Simulation summary

According to WC, the (110) surface plane of orthorhombic tridymite (silica) [C222_1, no. 20] (4.3 Å film) has an ionization potential of 8.37 eV. In the lab, SiO2 (amorphous) shows an ionisation energy of 9.4 eV.

At the DFT (PBE) level, MgIn3 [I4/mmm, no. 139] shows a formation energy per atom of -0.04 eV per atom.

At the DFT (PBEsol) level, the (100) surface plane of YRu2Si2 [I4/mmm, no. 139] (8.3 Å film) shows a mean nearest-neighbour distance of 2.486 Å, a z_max − z_min of the slab's atomic positions of 6.226 Å and a smallest interatomic separation of 2.327 Å.

At the PBE0@PBE level, SiCO4 [C222_1, no. 20] shows a theoretical direct gap Eg,dir of 9.268 eV.

According to DFT-LDA, an ultrathin sheet of MnSb2F12 [P-1, no. 2] (2 layers) has a total magnetic moment per atom of 0.33 μ_B/atom.

According to PBE+D3(BJ), an ultrathin sheet of MgZnI4 [P2/m, no. 10] (2 layers) has a mean nearest-neighbour distance of 2.867 Å, a thickness d from the bottommost to the topmost atom of 10.15 Å and an average interlayer spacing of 6.801 Å.

At the PBE+D3(BJ) level, an Al dopant on a Hg site (next to 4 I) in Cd2Hg2Cl3I5 [Pmm2, no. 25] (1 in 4) (remark: doubtful) shows a total spin magnetic moment of the cell of 0.160 Bohr magnetons and a maximum site-projected spin moment of 0.028 Bohr magnetons.

At the DFT-LDA level, a Cl dopant on a Se site (site 2 of 4) in WSSe [P3m1, no. 156] (1 in 12) (remark: doubtful: it includes the strain energy of another functional's geometry) shows a substitutional energy of 0.59 eV.

According to optB86b-vdW, Cd4ZnS3Se2 [Imm2, no. 44] (remark: doubtful: it includes the strain energy of another functional's geometry) has a formation energy per atom of -0.66 eV per atom.

At the DFT-LDA level, MgIn2 [C2/m, no. 12] shows a density of states N(E) averaged over approximately EF ± 0.4 eV of 0.395 states/eV per atom.

According to DFT (PBE), a neutral W vacancy (next to 4 C and 1 N) in W2Cr2CN [P4mm] (24-atom cell) has a density of states N(E) averaged over approximately EF ± 0.4 eV of 0.494 states/eV per atom.

At the DFT (PBEsol) level, the (11-20) surface plane of CoCu [P-6m2, no. 187] (8.6 Å film) shows a work function Φ of 4.58 eV.